Simulation summary

B2CTa3 [Amm2] | r²SCAN | volume: 12.0 Å³ per atom